PET-MAD-S 1.6 (machine-learned potential) predicts that CaPdAu6 (I4/mmm, #139) has a bulk modulus of 110 GPa. MS-B86bl gives CsReCl6 (R-3) (remark: doubtful: it includes the strain energy of another functional's geometry) a formation enthalpy of -0.85 eV/atom. r2SCAN+rVV10 predicts that FeCo2Pt (P4/mmm, #123) has a net magnetic moment μ of 1.79 μB/atom. DFT (r2SCAN) gives Pd7Ag (Fm-3m, #225) (remark: doubtful) a mean density of states in a window of roughly ±0.2 eV centred on E_F of 1.471 states/eV per atom.